Simulation summary

We ran a mean-field microkinetic model on RPBE//rev-vdW-DF2 (worse than guessing on published processes) on thermal ALD of Pt on Pt(111) using Pt(CH3)2(CO)2 and CH3CH(CH3)OH (doses: 10 Pa for 2 s then 100 Pa for 10 s, with 5 s purges) (remark: this model missed its lab check; the model has no sink for the precursor's carbon, so any that stays limits growth; unlimited, CVD-like growth from an endless supply of gas, with solid C favoured) and found that its net number of Pt atoms deposited per unit area per cycle at 300 °C is 100 atoms/nm² and its net number of Pt atoms deposited per unit area per cycle at 400 °C is 1100 atoms/nm².